According to MACE-MPA-0 (machine-learned potential), Sn₂GeSiO₈ (C2, monoclinic) has a shear modulus (Hill average) of 18.41 GPa, a Young's modulus (Hill average) of 40.69 GPa, a Poisson's ratio (Hill average) of 0.105, a longitudinal speed of sound in a polycrystal of 3.430 km/s, a transverse speed of sound in a polycrystal of 2.278 km/s and an elastic Debye temperature of 282.1 K.
At the MACE-MPA-0 (machine-learned potential) level, SrPd₃Pt₂ (Cmmm, orthorhombic) shows a shear modulus (Hill average) of 49.70 GPa, a Young's modulus (Hill average) of 130.5 GPa, a highest zone-centre vibration of the computed cell of 187.3 cm⁻¹, an energy of mixing from SrPt5 and SrPd5 in the P6/mmm structure of -24.75 meV/atom, a Poisson's ratio (Hill average) of 0.313 and a longitudinal speed of sound in a polycrystal of 3.979 km/s.
At the PET-OMAD-S (machine-learned potential) level, Ir₄Al₃Ga (Im3̄m, cubic) shows a shear modulus (Hill average) of 100.9 GPa, a Young's modulus (Hill average) of 263.5 GPa, a highest zone-centre vibration of the computed cell of 330.0 cm⁻¹, an energy of mixing from IrGa and IrAl in the Pm-3m structure of 3.422 meV/atom, a Poisson's ratio (Hill average) of 0.306 and a longitudinal speed of sound in a polycrystal of 5.045 km/s.
At the PET-OMAD-S (machine-learned potential) level, ZrTiN (Cmmm) shows a shear modulus (Hill average) of 118.0 GPa and a Young's modulus (Hill average) of 291.4 GPa.
At the PET-OMAD-S (machine-learned potential) level, NbAsP (C2/m, monoclinic) shows a shear modulus (Hill average) of 87.36 GPa, a Young's modulus (Hill average) of 216.3 GPa, a Poisson's ratio (Hill average) of 0.238, a longitudinal speed of sound in a polycrystal of 6.195 km/s, a transverse speed of sound in a polycrystal of 3.632 km/s and an elastic Debye temperature of 469.8 K.
At the PBEsol+D3(BJ) level, ZnCdS₂ (P4̄m2, tetragonal) shows a shear modulus (Hill average) of 23.50 GPa, a Young's modulus (Hill average) of 64.68 GPa, an energy of mixing from CdS and ZnS in the F-43m structure of 12.85 meV/atom, a Poisson's ratio (Hill average) of 0.376, a longitudinal speed of sound in a polycrystal of 4.981 km/s and a transverse speed of sound in a polycrystal of 2.219 km/s.
According to PET-MAD-S 1.6 (machine-learned potential), Pd₂Pt₂GeSi₃ (Pm, monoclinic) has a shear modulus (Hill average) of 68.32 GPa, a Young's modulus (Hill average) of 178.8 GPa, a highest zone-centre vibration of the computed cell of 367.8 cm⁻¹, an energy of mixing from Pt4GeSi3 and Pd4GeSi3 in the Pm structure of -16.16 meV/atom, a Poisson's ratio (Hill average) of 0.309 and a longitudinal speed of sound in a polycrystal of 4.885 km/s.
At the PET-OMAD-S+D3(BJ) (machine-learned potential) level, Al₂Ga₆Te₃Se₃S₂ (Pm, monoclinic) shows a shear modulus (Hill average) of 21.39 GPa, a Young's modulus (Hill average) of 53.90 GPa, a highest zone-centre vibration of the computed cell of 403.8 cm⁻¹, an energy of mixing from Ga8Te3Se3S2 and Al8Te3Se3S2 in the Pm structure of 0.581 meV/atom and a Poisson's ratio (Hill average) of 0.260.
According to EAM (force field), L12 Ag₃Au (Pm3̄m, cubic) has a shear modulus (Hill average) of 34.33 GPa, a Young's modulus (Hill average) of 93.52 GPa and an energy of mixing from Au and Ag in the Fm-3m structure of 10.36 meV/atom.
According to SevenNet-l3i5 (machine-learned potential), Ga₅AlP₅N (Cm, monoclinic) has a shear modulus (Hill average) of 39.11 GPa, a Young's modulus (Hill average) of 101.2 GPa, a highest zone-centre vibration of the computed cell of 378.1 cm⁻¹, an energy of mixing from Ga5AlN6 and Ga5AlP6 in the Cm structure of 105.4 meV/atom, a Poisson's ratio (Hill average) of 0.294 and a Vickers hardness (empirical estimate) of 5.905 GPa.
At the PBEsol level, cubic SrSnO3 (Pm-3m) shows a shear modulus (Hill average) of 95.31 GPa, a Young's modulus (Hill average) of 238.2 GPa, an elastic constant C11 of 310.4 GPa, an elastic constant C12 of 82.72 GPa, an elastic constant C44 of 84.63 GPa and a Poisson's ratio (Hill average) of 0.250.
According to MACE-MPA-0 (machine-learned potential), HfZrV₂S₈ (P1, triclinic) has a shear modulus (Hill average) of 30.96 GPa, a Young's modulus (Hill average) of 83.18 GPa, a highest zone-centre vibration of the computed cell of 326.5 cm⁻¹, an energy of mixing from HfVS4 and ZrVS4 in the Pc structure of 0.252 meV/atom, a Poisson's ratio (Hill average) of 0.343 and a longitudinal speed of sound in a polycrystal of 5.197 km/s.